## (111) surface of TiN with a full oxygen overlayer where the next nitrogen layer would lie and hydrogen on every third oxygen atom, surface Ti atom (bonded to 3 O, and to 2 O of the adsorbate; 0.9 Å above the adsorbate-free surface's top heavy atom) beside reacted H2O2 (split into 2 × OH (on Ti)), areal coverage of 1.08 per square nanometer
r2SCAN ΔSCF on r2SCAN+rVV10 geometries results
remark: its lab check passed, but had no case like this; an idealized termination; its calibration, in a metal, may not carry over; other products may be lower
binding energy E_b of the titanium 2p3/2 level with respect to the Fermi energy after calibration to one experimental line: 456.24 eV

## bare C54-TiSi2(001), surface Ti atom (bonded to 8 Si, and to N of the adsorbate; level with the adsorbate-free surface's top heavy atom) beside intact adsorbed pyridine, coverage 0.64 per nm²
r2SCAN ΔSCF on r2SCAN+rVV10 geometries results
remark: its lab check passed, but had no case like this; the thin slab distorts; the surface is metastable, as it has a lower form; its calibration, in a metal, may not carry over
binding energy E_b of the titanium 2p3/2 level with respect to the Fermi energy after calibration to one experimental line: 453.95 eV